{"formula": "free-standing HfO2 slab (parent phase: polar orthorhombic Pca21, orientation: (010), cation layers: 2)", "case": "polar axis [001], F-substituted surfaces, 2 O per 26 Å² on each face exchanged for 2 F apiece", "xc": "PBEsol on r2SCAN+rVV10 geometries", "remark": "not checked against measurements; it may have no barrier to the lower form; only metastable", "specific surface energy (mean of both faces, relative to the crystal and free HF and H2O at 0 K) [J/m^2]": -0.82, "relative energy ΔE with the bulk m-phase (P21/c) and isolated HF and H2O at 0 K as reference states [meV per cation]": -616.8}
{"formula": "a free-standing (210) film of 8 cation layers cut from antipolar orthorhombic (Pbca) ZrO2", "case": "indexed on a 10.1 × 5.3 × 5.1 Å cell, with 3 H2O taken up on each face per 74 Å² cell", "xc": "PBEsol on r2SCAN+rVV10 geometries", "remark": "the same calculation in r2SCAN+rVV10 missed its lab check", "specific surface energy (mean of both faces, relative to the crystal and free H2O at 0 K) [J/m^2]": 0.44, "average adsorption energy E_ads per H2O molecule, referenced to the clean slab (negative if favourable) [eV]": -1.643}
{"formula": "free-standing Hf0.5Zr0.5O2 slab (parent phase: polar orthorhombic Pca21, orientation: (010), cation layers: 8)", "case": "[001] polar axis, Hf and Zr on alternating atomic planes, H2O adsorbed on both surfaces at 2 per 27 Å² each", "xc": "r2SCAN+rVV10", "remark": "this method missed its lab check", "specific surface energy (mean of both faces, relative to the crystal and free H2O at 0 K) [J/m^2]": -0.13, "average adsorption energy E_ads per H2O molecule, referenced to the clean slab (negative if favourable) [eV]": -1.935}
{"formula": "free-standing brookite TiO2 nanosheet with (210) faces and 4 cation layers", "case": "indexed in a 9.2 × 5.4 × 5.1 Å basis, double-sided HF adsorption, 4 per side per 73 Å² cell", "xc": "LDA on r2SCAN+rVV10 geometries", "remark": "not checked against measurements", "specific surface energy (mean of both faces, relative to the crystal and free HF at 0 K) [J/m^2]": -0.53, "average adsorption energy E_ads per HF molecule, referenced to the clean slab (negative if favourable) [eV]": -1.697}
{"formula": "a free-standing (0001) film of 4 cation layers cut from hexagonal (P-3m1) La2O3", "case": "indexed on a 3.9 × 3.9 × 6.1 Å cell, 2×2 cell, with 1 H2O taken up on each face per 53 Å² cell", "xc": "r2SCAN+rVV10", "remark": "this method missed its lab check; it may have no barrier to the lower form; only metastable", "specific surface energy (mean of both faces, relative to the crystal and free H2O at 0 K) [J/m^2]": 0.68, "average adsorption energy E_ads per H2O molecule, referenced to the clean slab (negative if favourable) [eV]": -0.982}
{"formula": "unsupported 6-cation-layer slab model of the rutile (P42/mnm) SnO2 (110) surface", "case": "2×1 in-plane supercell, unpassivated", "xc": "PBEsol on r2SCAN+rVV10 geometries", "remark": "not checked against measurements", "specific surface energy (mean of both faces) [J/m^2]": 1.16, "energy relative to bulk rutile (P42/mnm) [meV per cation]": 258.6, "absolute difference in E_vac between the top and bottom surfaces [eV]": 0.00}